HSE06 ΔSCF on r2SCAN+rVV10 geometries predicts that a surface In atom (bonded to 5 O, and to F of the adsorbate; 1.2 Å below the adsorbate-free surface's top heavy atom; one of 4 alike) beside reacted ClF3 (split into ClF2 (on In and O) and F (on In)) on bare bixbyite In2O3(111) (coverage 0.56 per nm²) (remark: its lab check passed, but had no case like this; other products may be lower) has a core-level In 3d5/2 binding-energy shift (relative to the substrate's own line) of 0.11 eV. r2SCAN on HSE06 geometries gives F_{O}-S_{O} in monoclinic hafnium(IV) oxide (charge 0, spin 1/2, on the O site with 3 Hf at a mean 2.08 Å and the O site with 3 Hf at a mean 2.08 Å, about C1 symmetry, nucleus: Hf with 6 O at 2.03 to 2.32 Å and 1 S at 2.40 Å, 4.45 Å from the atom with the most spin) (remark: this charge is never the stable one) a net spin on the atom (in its Voronoi cell) of 0.006 electrons. optB88-vdW//rev-vdW-DF2 predicts that Si2Cl6 adsorbed on Si-terminated CoSi2(111) precovered with 3.4 (Cp) per nm² (1.49 nm² cell) (remark: the same calculation in rev-vdW-DF2 missed its lab check on clean surfaces; the search may have missed a lower arrangement of the layer) has an adsorption energy (negative if bound) of -0.78 eV. HSE06 ΔSCF on r2SCAN+rVV10 geometries predicts that a C atom (in C9H24HfN3; bonded to 3 H and C; one of 3 alike) of the adsorbed product of the step O-H* + Hf(NEtMe)4 → O-Hf(NEtMe)3* + HNEtMe on hydroxylated (0001) surface of hexagonal La2O3 with 10.0 OH groups per nm² (adsorbed at a surface density of 0.83 × 10¹⁴ per cm²) (remark: its lab check passed, but had no case like this; one of several forms of this termination; the surface is metastable, as it has a lower form; the product may have lower forms; a little less sure, as it converged slowly) has a core-level C 1s binding energy (from the vacuum level of the adsorbate-free surface, calibrated to one measured line) of 288.89 eV. PBEsol gives HfSi2 (Cmcm) (C49 structure, axes c < a < b, in shear on (100) along [001], other stresses relaxed) a true shear stress (at 1.4% shear strain) of 1.91 GPa, a true shear stress (at 3.5% shear strain) of 4.72 GPa, a true shear stress (at 7% shear strain) of 9.10 GPa and a true shear stress (at 10.5% shear strain) of 12.8 GPa. binary-encounter-Bethe (BEB) theory on Hartree-Fock orbitals with an ωB97M-V threshold gives gaseous SiMe3(NiPr2) (name: (diisopropylamino)trimethylsilane) (remark: this method missed its lab check) a peak total electron-impact ionization cross section of 29.8 Å². HSE06 predicts that interstitial O near the interfaces of Hf0.5Zr0.5O2 over SiO2 on Si(001) (0.1 Å into the Si from interface 4, the lower (001) face of Si against SiO2, bonded to 2 Si at charge 0, bonded to 2 Si at charge -2, Fermi level at the VBM of Si, against O2 molecules) (remark: one site in one model; not converged with the cell's size; its depth differs with its charge; not checked against measurements) has a formation energy (charge -2) of -0.22 eV. r2SCAN+rVV10//rev-vdW-DF2 predicts that the reaction SiHCl3* → SiCl3* + H* on Ru/Si-terminated CsCl-type RuSi(110) precovered with 7.2 Cl per nm² (0.97 nm² cell) (remark: the same calculation in rev-vdW-DF2 missed its lab check on clean surfaces' barriers; the layer rearranges into a higher form than its reference, and a lower one may exist; a lower path may have been missed; DFT didn't follow the whole path) has an activation barrier from the adsorbed reactant of 1.04 eV and an energy of the transition state relative to the gas-phase reactant of 0.63 eV. HSE06 (relaxed in HSE06) gives hydrogen interstitial (H_i) in a-In-Sn-Zn-O with In:Sn:Zn = 3:1:2 (model 5 (145 atoms/cell), Fermi level at EC, reservoir ½H2) (remark: a learned potential made the glass; not checked against measurements; includes a lasting rearrangement of the glass) a formation energy at the most stable site (charge -1, as a hydroxyl beside two trapped electrons) of 0.25 eV. HSE06 predicts that Al_{Si}-Ti_{Si} in β-trisilicon tetranitride (P6_3/m) (charge 0, spin 1/2, about C1 symmetry, nucleus: N with 3 Si at 1.74 to 1.76 Å, 2.8 Å from the atom with the most spin) has a net p spin on the atom (in its PAW sphere) of 0.088 electrons. r2SCAN-D4//ωB97X-D3(BJ) predicts that the gas-phase abstraction GeH4 + O → GeH3 + OH (remark: the same calculation in ωB97M-V missed its lab check on activation energies) has an activation enthalpy at 298 K (from separated reactants, triplet path) of -22.7 kJ/mol. binary-encounter-Bethe (BEB) theory on Hartree-Fock orbitals with an ωB97M-V threshold gives gaseous WCl2Br3 (name: tribromodichlorotungsten) (remark: not checked against measurements; its ionization threshold is unsure) a total electron-impact ionization cross section at 10 eV of 0.110 Å², a total electron-impact ionization cross section at 12 eV of 0.556 Å² and a total electron-impact ionization cross section at 15 eV of 3.03 Å². r2SCAN+rVV10 predicts that the reaction NH* → N* + H* (decomposition of an adsorbed fragment; the group's H moves to a surface Ge atom that is bonded to its site) bridging neighbouring atoms of two dimers in one row (Ge and Ge) on otherwise clean Ge(001)-2×1 (2.56 nm² cell) (remark: the surface rearranged as it relaxed) has a H-Ge distance at the transition state (a bond that the reaction forms) of 1.69 Å, a N-H distance at the transition state (a bond that the reaction breaks) of 1.80 Å and a lower bound on the transition state's imaginary frequency of 1076 cm-1. optB86b-vdW gives a bilayer of H-WSeTe (Se-W-Te from the bottom) on H-WSeTe (Te-W-Se from the bottom) in AbA BaB stacking (sites lettered from the bottom, anions in capitals) (remark: not checked against measurements) an interlayer shear mode of rigid layers of 13.8 cm-1 and an interlayer breathing mode of rigid layers of 25.4 cm-1. PBE0-D3(BJ)/SMD//B3LYP-D4 with no outer waters predicts that the aqueous conversion of [WO3(C3H4O3)]²⁻ (distorted trigonal bipyramidal, singlet, ligand bound by 1 alcohol O and 1 carboxyl O) to [WO3(C3H4O3)(H2O)]²⁻ (octahedral, singlet, ligand bound by 1 alcohol O and 1 carboxyl O) (balanced by liquid water; ligand, in any protonation state: L-lactate) (remark: not checked against measurements) has a standard Gibbs energy change at 25 °C of 26.0 kJ/mol. HSE06 (relaxed in HSE06) gives H_O (one H on an O site) in amorphous Al-Sn-Zn oxide with Al:Sn:Zn = 1:2:4 (n-type limit (EF at the CBM), references ½O2 and ½H2) (remark: a learned potential made the glass; not checked against measurements) a standard deviation over sites of the formation energy (charge +1) of 0.21 eV.